Calculated properties

Compound; Space group; Functional; Average lattice thermal conductivity at room temperature [W/(m·K)]; Orientation-averaged phonon thermal conductivity at room temperature for isotopically pure material [W/(m·K)]; measured
cubic BN; F-43m, no. 216; PET-OMat-S (machine-learned potential); 739.3; 1536; thermal conductivity 748 W/(m K) (cubic, 300 K)